Compound	Symmetry	Functional	Result
GaV2O5	C2/c	r2SCAN+U shifted to the HSE06 gap	refractive index at 589 nm nearly normal to the ab plane 2.17; refractive index at 589 nm for light polarized along b 3.44; index of refraction at 5° to the a-axis for a wavelength of 589 nm 3.60
AcAlPuO6	P312	r2SCAN meta-GGA	m_e* (DOS) 14 mₑ; N_c at 300 K 1.3e+21 cm⁻³; E(next same-spin CB) − E(lowest CB) 0.01 eV; ΔE from CBM to opposite-spin CBM 0.65 eV; hole mass 5.6 mₑ; m_h* (DOS) 5.7 mₑ